Calculations on tetrakis(dimethylamido)hafnium adsorbed on a full inhibitor layer of hexamethyldisilazane (bound by SiMe3(NHSiMe3) → Si2C6H18N* + ½ H2; 1.9 per nm²) on bare Ru(0001) (1.57 nm² cell) with r²SCAN+rVV10 (remark: not checked against measurements) yield a ΔE<sub>ads</sub> for the molecularly adsorbed state (negative = stable) of -0.70 eV.
Calculations on Mo(CO)6 adsorbed on a full inhibitor layer of isopropanol (bound by iPrOH → C3H7O* + ½ H2; 4.0 per nm²) on bare W(110) surface (1.48 nm² cell) with optB88-vdW//r²SCAN+rVV10 (remark: not checked against measurements; it binds more strongly between the inhibitors) yield a ΔE<sub>ads</sub> for the molecularly adsorbed state (negative = stable) of -0.59 eV.
Calculations on tricarbonyl(trimethylenemethane)ruthenium adsorbed on a full inhibitor layer of 3-hexyne (bound by hexyne + H* → C6H11*; 2.5 per nm²), less one molecule per cell, on amorphous HfO2 with 6.7 OH per nm² (1.19 nm² cell) with optB88-vdW//r²SCAN+rVV10 (remark: not checked against measurements; one patch of a glass that a learned potential made) yield a ΔE<sub>ads</sub> for the molecularly adsorbed state (negative = stable) of -1.00 eV.
With r²SCAN+rVV10, we obtain for MoCl5 adsorbed on a full inhibitor layer of acetic acid (bound by AcOH + OH* → C2H3O2* + H2O; 0.7 per nm²) on methylated amorphous SiO2 (a model of SiOCH), with 2.8 Si-CH3 and 1.4 OH per nm² (1.45 nm² cell) (remark: not checked against measurements; one patch of a glass that a learned potential made; the slab may have a lower form) a ΔE<sub>ads</sub> for the molecularly adsorbed state (negative = stable) of -0.50 eV.
With optB88-vdW//r²SCAN+rVV10, we obtain for 1-hexyne adsorbed on bare Mo(110) (1.12 nm² cell) (remark: not checked against measurements) a ΔE<sub>ads</sub> for the molecularly adsorbed state (negative = stable) of -4.13 eV.
Calculations on MoCl5 adsorbed on a full inhibitor layer of pyrrole (bound by pyrrole → C4H4N* + ½ H2; 3.9 per nm²) on bare TiN(100) (1.78 nm² cell) with optB88-vdW//r²SCAN+rVV10 (remark: not checked against measurements) yield a ΔE<sub>ads</sub> for the molecularly adsorbed state (negative = stable) of -1.97 eV.
With optB88-vdW//r²SCAN+rVV10, we obtain for tetrakis(dimethylamido)hafnium adsorbed on a full inhibitor layer of butanethiol (bound by BuSH → C4H9S* + ½ H2; 6.1 per nm²) on bare Cu(111) surface (1.48 nm² cell) (remark: not checked against measurements) a ΔE<sub>ads</sub> for the molecularly adsorbed state (negative = stable) of -0.71 eV.
Calculations on HfCl4 adsorbed on a full inhibitor layer of 1,2-ethanedithiol (bound by ethanedithiol + NH2* → C2H5S2* + NH3; 3.4 per nm²), less one molecule per cell, on amorphous Si3N4 with 4.3 NH2 and 4.3 NH per nm² (1.16 nm² cell) with rev-vdW-DF2//r²SCAN+rVV10 (remark: not checked against measurements; one patch of a glass that a learned potential made; the reference layer relaxed to a lower form; the slab has a lower form) yield a ΔE<sub>ads</sub> for the molecularly adsorbed state (negative = stable) of -1.03 eV.